[PBE] hcp Al in P63/mmc, neutral Al vacancy, 36-atom cell: density of states within about 0.4 eV of the Fermi energy = 0.447 states/eV per atom
[r2SCAN] Ti3Ta3Al2C4 in P3m1, Zr at the Ti position (site 3 of 3), 1 in 12: ΔE_sub = 0.33 eV